PBE+U predicts that potassium nickel titanium fluoride (KNiTiF7) (space group Cmcm) has a lattice parameter a of 6.335 Å, a unit cell dimension b of 10.86 Å and a lattice parameter c of 7.832 Å. GGA-PBEsol gives AlScSi2O7 (space group C2) a mean distance d_avg of the 6 nearest atoms from the Al site of 1.931 Å.